DFT results

crystal & symmetry & system & theory & remark & result \\
\hline
Ta2Hf & P6/mmm & - & vdW-DF3-opt2 & without LO-TO splitting & highest zone-center phonon 141 cm⁻¹ \\
InNa3I2Cl4 & P-1 & +1% biaxial strain in the (001) plane & HSE06 & - & longest distance from Cl to its first shell of neighbours 3.077 Å; strain normal to the (001) plane -0.792 % \\
LiIrSe2 & R-3m & +3% biaxial strain in the (11-20) plane & r²SCAN & - & energy relative to the unstrained cell 11.69 meV/atom; mean in-plane stress, positive in tension 3.229 GPa \\
MgRh2Al & P4/mmm & - & PBEsol & - & bulk modulus 160 GPa \\
ordered Ba1.5Sr0.5Ag2Se3 & Cm & - & HSE06 & - & density 5.948 g/cm³; mean distance to the nearest neighbour 2.870 Å; lattice constant a 16.27 Å; lattice constant b 4.396 Å; lattice constant c 12.96 Å; β of the conventional cell 122.2 ° \\
CoZnB & P4/nmm & - & PBEsol & - & density of states within about 0.2 eV of the Fermi level 0.239 states/eV per atom; shear modulus (Hill average) 91.75 GPa; Young's modulus (Hill average) 236.9 GPa; elastic constant C11 295.4 GPa; elastic constant C12 122.3 GPa; elastic constant C13 136.3 GPa \\
Be4Te3Se & Amm2 & - & GFN1-xTB (tight binding) & - & volume 21.5 Å³ per atom \\
GaZn2SrSi & I4mm & +1.6% uniaxial strain along [100] & r²SCAN & - & calculated band gap 0.00 eV \\
Sn2PbMgTe4 & P2/m & - & PET-OMAD-S (machine-learned potential) & - & volume 30.5 Å³ per atom \\
RbCdCl3 & P63/mmc & +1.5% biaxial strain in the (10-10) plane & r²SCAN & without LO-TO splitting & highest zone-center phonon 258 cm⁻¹ \\
NaCaSCl & R3m & - & HSE06 & - & calculated band gap 4.27 eV \\
LaYGa2Al2 & P-3m1 & - & HSE06 & - & calculated band gap 0.00 eV \\